DFT results

According to r²SCAN, Cd substituting for Ga (next to 1 In, 1 S and 2 Se) in a sheet of In3GaSe3S (1 in 4) has an ionization potential of 6.06 eV.
At the BLYP level, PtAg5 (P4/mmm) shows an electronic density of states near the Fermi level (within about 0.4 eV) of 0.374 states/eV per atom.
According to MS1, YScPd (Pnma) has an electronic density of states near the Fermi level (within about 0.4 eV) of 1.054 states/eV per atom.
At the GGA-PBEsol level, a substitutional Ag impurity at the Zn site in β-ZnMoO4 (1 in 4) (remark: doubtful: the moment doesn't fit the electron count, so bands are partly filled on this k-mesh) shows a total spin magnetic moment of the cell of 0.719 μ_B and a largest on-site spin moment of 0.296 μ_B.